DFT results

PtIrSi2 (Pmn2_1), (100) facet, 7.1-Å-thick slab
functional: PET-OMAD-S (machine-learned potential)
surface energy per unit area: 2.1 J/m^2

TaW3 (Fm-3m), (110) facet, 6.7-Å-thick slab
functional: PET-OMAD-S (machine-learned potential)
surface energy per unit area: 3.4 J/m^2

YCo2B2 (I4/mmm), (101) facet, 6.6-Å-thick slab
functional: r²SCAN
remark: doubtful: it includes the strain energy of another functional's geometry
surface energy per unit area: 2.6 J/m^2

WMoB2 (I-4m2), (100) surface, 6.2 Å film
functional: PBEsol
surface energy per unit area: 4.0 J/m^2